Calculated properties

Within r2SCAN meta-GGA, intermetallic ScTi5 (space group P-62m, no. 189) (remark: without LO-TO splitting) is found to have a highest Γ-point phonon frequency of 279 1/cm.
CdMg4S4Se (space group I-4m2, no. 119) (biaxially strained by -4.5% in the (110) plane, cell otherwise fixed) was studied in DFT (PBEsol) (remark: without LO-TO splitting), where its highest Γ-point phonon frequency equals 423 1/cm.
Sc2Ni2Ge (space group Immm) (+1% biaxial strain in the (010) plane) was studied in r2SCAN meta-GGA (remark: without LO-TO splitting), where its highest Γ-point phonon frequency equals 270 1/cm.
Ga3BP4 (space group R3m) (-1% uniaxial strain along [0001]) was studied in r2SCAN meta-GGA (remark: without LO-TO splitting), where its highest Γ-point phonon frequency equals 735 1/cm.